Calculations on TiSn3Te4S4 (P2/m) with rVV10 (remark: doubtful: the cell and its end members may not have kept one structure) yield an energy of mixing from TiSn3S8 and TiSn3Te8 in the P2/m structure of 23.43 meV/atom.
With PET-OMat-S (machine-learned potential), we obtain for Ba3Ca (Cmmm) a volume of 58.0 Å³ per atom.
Calculations on sphalerite-type CdSe (-3% biaxial strain in the (110) plane, other dimensions held) with DFT (LDA) yield an energy relative to the unstrained cell of 20.67 meV/atom and a mean in-plane stress, positive in tension of -4.255 GPa.
With HSE06+D3, we obtain for Y2Br4ICl (Cm, no. 8) a calculated smallest direct gap of 4.731 eV.